o-Mo9Se11(001) slab, top layer 3 Se, then 3 Mo | r2SCAN | surface formation energy 0.37 J m⁻²